{"compound": "interstitial H in amorphous In2O3 (in cells of 150 atoms)", "system": "mean over samples, Fermi level at the conduction band minimum, against ½H2", "method": "DD-PBE0", "remark": "a learned potential made the glass; the activation energy is too high, to judge by measurements on In-Ga-Zn oxides", "sum of the lowest formation energy and the long-range migration barrier, charge +1 [eV]": -0.12}
{"compound": "interstitial H in amorphous SnO2", "system": "156-atom sample no. 3, Fermi level at the conduction band minimum, against ½H2", "method": "HISS", "remark": "a learned potential made the glass; the activation energy is too high, to judge by measurements on In-Ga-Zn oxides", "sum of the lowest formation energy and the long-range migration barrier, charge +1 [eV]": -0.19}
{"compound": "interstitial hydrogen in amorphous indium aluminum zinc oxide (In:Al:Zn = 3:1:2)", "system": "154-atom sample no. 5, Fermi level at the conduction band minimum, against ½H2", "method": "DD-PBE0", "remark": "a learned potential made the glass; the activation energy is too high, to judge by measurements on In-Ga-Zn oxides", "sum of the lowest formation energy and the long-range migration barrier, charge +1 [eV]": 0.68}